First-principles data

- Ga<sub>5</sub>Ba<sub>5</sub>Si (space group P-6m2): r2SCAN PDOS(E<sub>F</sub>) of barium 5d orbitals per eV per atom of Ba 0.40, PDOS(E<sub>F</sub>) of gallium 4s orbitals per eV per atom of Ga 0.019, PDOS(E<sub>F</sub>) of gallium 4p orbitals per eV per atom of Ga 0.43, PDOS(E<sub>F</sub>) of silicon 3p orbitals per eV per atom of Si 0.32
- Cu<sub>7</sub>Si (space group Fm-3m): r2SCAN PDOS(E<sub>F</sub>) of copper 3d orbitals per eV per atom of Cu 0.078, PDOS(E<sub>F</sub>) of silicon 3p orbitals per eV per atom of Si 0.40
- Ga<sub>2</sub>Nb<sub>3</sub>TiN<sub>2</sub> (space group P3m1): r2SCAN PDOS(E<sub>F</sub>) of titanium 3d orbitals per eV per atom of Ti 0.84, PDOS(E<sub>F</sub>) of niobium 4d orbitals per eV per atom of Nb 0.52, PDOS(E<sub>F</sub>) of gallium 4s orbitals per eV per atom of Ga 0.015, PDOS(E<sub>F</sub>) of gallium 4p orbitals per eV per atom of Ga 0.064, PDOS(E<sub>F</sub>) of nitrogen 2p orbitals per eV per atom of N 0.062
- Pt<sub>2</sub>Rh<sub>5</sub>Cr (space group I4/mmm): r2SCAN PDOS(E<sub>F</sub>) of chromium 3d orbitals per eV per atom of Cr 0.72, PDOS(E<sub>F</sub>) of rhodium 4d orbitals per eV per atom of Rh 0.99, PDOS(E<sub>F</sub>) of platinum 5d orbitals per eV per atom of Pt 0.69
- CdMgEu (space group P-62m): r2SCAN PDOS(E<sub>F</sub>) of europium 5d orbitals per eV per atom of Eu 1.18, PDOS(E<sub>F</sub>) of europium 4f orbitals per eV per atom of Eu 0.54, PDOS(E<sub>F</sub>) of cadmium 4d orbitals per eV per atom of Cd 0.010
- ZnRhZr<sub>2</sub> (space group P4/mmm): r2SCAN PDOS(E<sub>F</sub>) of zirconium 4d orbitals per eV per atom of Zr 0.81, PDOS(E<sub>F</sub>) of rhodium 4d orbitals per eV per atom of Rh 0.67, PDOS(E<sub>F</sub>) of zinc 3d orbitals per eV per atom of Zn 0.010
- GaRhNiLaSb (space group P4/nmm): r2SCAN PDOS(E<sub>F</sub>) of antimony 5s orbitals per eV per atom of Sb 0.017, PDOS(E<sub>F</sub>) of antimony 5p orbitals per eV per atom of Sb 0.35
- Zn<sub>3</sub>CuCa<sub>3</sub> (space group C2/m): r2SCAN PDOS(E<sub>F</sub>) of calcium 3d orbitals per eV per atom of Ca 0.66, PDOS(E<sub>F</sub>) of copper 3d orbitals per eV per atom of Cu 0.070, PDOS(E<sub>F</sub>) of zinc 3d orbitals per eV per atom of Zn 0.006